Crystal  Case  Theory  Remark  Result
gas-phase dissociative ionization e⁻ + TiCl3(OtBu) → TiCl3 + OtBu⁺ (rearranged) + 2 e⁻  -  PBE0-D3(BJ)//ωB97X-D3(BJ)  not checked against measurements  thermochemical threshold energy at 0 K 10.00 eV
Hf(NMe2)4 adsorbed on bare β-Mo2N(001)  undissociated, 0.69 molecules/nm²  r2SCAN+rVV10  the surface is metastable, as it has a lower form  net Bader charge on the adsorbate -0.24 e; work function change on adsorption -0.88 eV
5-layer stack of WS2 in AbA BcB CaC BcB CaC stacking  stacking sequence read from the bottom up, capital letters denote anions  rev-vdW-DF2 with spin-orbit coupling  not checked against measurements  mean electrostatic potential at layer 2's atoms minus layer 1's (from the bottom) -51.7 mV; mean electrostatic potential at layer 3's atoms minus layer 2's (from the bottom) -59.7 mV; mean electrostatic potential at layer 4's atoms minus layer 3's (from the bottom) 59.1 mV; mean electrostatic potential at layer 5's atoms minus layer 4's (from the bottom) -67.9 mV
a-In–Ga–Zn–O with cation ratio In:Ga:Zn = 5:1:3  O atom (bonded to 2 In and 1 Ga; 2.89 Å from the defect) at an O vacancy holding one H (charge -1; as H on metal; the missing O was bonded to 1 Ga and 2 Zn; nearest metals In at 1.6 Å, In at 1.8 Å, Zn at 1.9 Å, Zn at 3.5 Å and In at 3.6 Å)  LAK on r2SCAN geometries  such values missed their lab check; a learned potential made the glass; it may ionize in a larger cell; metals trap two of the electrons, and in HSE06 such forms are almost never as stable as charge +1  quadrupole coupling C_Q of ¹⁷O -3.21 MHz
initially bare Ag(111), after adsorbing 4.6 Cl per nm²  removal of one surface atom as Ag(g), 0.86 nm² cell  rev-vdW-DF2//r2SCAN+rVV10  not checked against measurements; an upper bound  removal energy (at the easiest site found, with any ligands taken from the surface) 3.07 eV
the aqueous cleavage of the Si-N bond of Si(SiH3)(NH2)2-NHSiH3 (a cluster model of silicon-rich nitride) by water (helped by H3PO4)  3 further explicit waters, etchant at 1 mol/L, associative path  LC-ωPBE-D3(BJ)/SMD//B3LYP-D4  this method missed its lab check; probably overstates the barrier, as another protonated group would leave first; ωB97M-V's Si-N barriers are far below those from measured etch rates  Gibbs energy barrier at 25 °C (largest rise from the reactants or any minimum reached first, even off the path) 62.5 kJ/mol; log10 of the Eyring rate per bond in s⁻¹ (25 °C, 1 mol/L of etchant) 1.9
gaseous SiFClI  name: chlorofluoroiodosilyl radical  r2SCAN-D4//ωB97X-D3(BJ)  not checked against measurements  vertical ionization energy 8.97 eV; vertical electron affinity 1.79 eV; adiabatic electron affinity 2.77 eV; anion vertical detachment energy 3.40 eV
hcp Ru(0001) / Hf-terminated CuAl2-type Hf2Si(110) junction  written bottom/top, 4:1 surface unit cells matched, mismatch strain up to 2.3%, each crystal twisted by 27° from the previous one (close-packed rows)  RPBE  the same calculation in r2SCAN missed its lab check; an idealized interface  work of adhesion (between the lower Ru and the upper Hf2Si) 3.75 J/m²
otherwise uncovered germanium (001) surface with 2×1 periodicity  reaction SiCl2* → SiCl* + Cl* (decomposition of an adsorbed fragment; the group's Cl moves to a surface Ge atom that is bonded to its site) bridging neighbouring atoms of two dimers in one row (Ge and Ge), 2.56 nm² supercell  r2SCAN+rVV10  -  length of the new Cl-Ge bond in the product 2.20 Å
a-In–Ga–Zn–O with cation ratio In:Ga:Zn = 1:2:1  O atom (neighbours Ga at 1.83 Å (which has 4 O), Zn at 1.95 Å (4 O), In at 2.21 Å (6 O), Zn at 2.26 Å (4 O); 2.95 Å from the defect) at an O vacancy (charge 0; the missing O was bonded to 1 In, 1 Ga and 1 Zn; nearest metals Ga at 1.6 Å, Zn at 1.8 Å, In at 2.0 Å, Zn at 3.4 Å and Ga at 3.5 Å)  LAK on r2SCAN geometries  such values missed their lab check; a learned potential made the glass  quadrupole coupling C_Q of ¹⁷O 2.32 MHz; field-gradient asymmetry η 0.83
the reaction CHC(C)NH2* → CC(C)NH2* + H* on Co(0001)  -  RPBE//rev-vdW-DF2  not checked against measurements  reaction energy (each species adsorbed separately) 0.16 eV
N on O's site in amorphous InGaZnO4 (cooled at 270 K/ps)  at an O site originally bonded to Ga at 1.84 Å, Zn at 2.05 Å, In at 2.14 Å, Zn at 2.18 Å, Fermi level at the conduction band minimum, against ½N2 and ½O2  DFT (r2SCAN)  a learned potential made the glass; not checked against measurements, and a related check on crystals missed; one site in one model  formation energy (charge -1) 4.03 eV
NH₂(ads) on Si₀.₅Ge₀.₅(100)-(2×1)-Cl, with two Cl per dimer, one on each atom  undissociated, 0.82 molecules/nm²  r2SCAN+rVV10  distant slab atoms move, so it may depend on the cell's size; one random arrangement of the alloy; at best metastable, as a reacted form is lower in r2SCAN+rVV10; a bond of the surface opens  shortest bond from adsorbate N to surface Si 1.77 Å; largest change in N-H bond length on adsorption -0.007 Å
gas-phase reaction WCl5 + Si(OCH3)(OSiH3)3 → W(CH3O)Cl4 + SiCl(OSiH3)3  second reactant: a molecular model of a methoxy group; surface modeled: silica  transition-state theory with Eckart tunneling on PBE0-D3(BJ)//ωB97X-D3(BJ)  not checked against measurements; strong spin-orbit coupling is left out  log10 of the rate constant in cm³ molecule⁻¹ s⁻¹ (100 °C, high-pressure limit) -21.6; log10 of the rate constant in cm³ molecule⁻¹ s⁻¹ (200 °C, high-pressure limit) -20.7; log10 of the rate constant in cm³ molecule⁻¹ s⁻¹ (300 °C, high-pressure limit) -20.1; log10 of the rate constant in cm³ molecule⁻¹ s⁻¹ (400 °C, high-pressure limit) -19.6
Cu self-diffusion along the Σ17 (410)[001] symmetric tilt grain boundary in fcc Cu  -  DFT-PBEsol  the same calculation in r2SCAN missed its lab check; may depend on the cell's width  migration barrier of the Cu self-interstitial (along [1-40]) 2.76 eV
polar orthorhombic (Pca21) Hf0.75Zr0.25O2 with Sr on 3.12% of the cation sites and compensating vacancies on 1.56% of the O sites  stress-free, one quasi-random Hf23Zr8SrO63 cell  r2SCAN+rVV10  -  mean Bader charge of Sr 1.59 e; mean Bader charge of Hf 2.73 e; mean Bader charge of Zr 2.68 e; mean Bader charge of O -1.36 e